DFT results

PET-OMat-S (machine-learned potential) gives GdZr2Pd2 (I4/mmm) a bulk modulus B_0 of 98 GPa.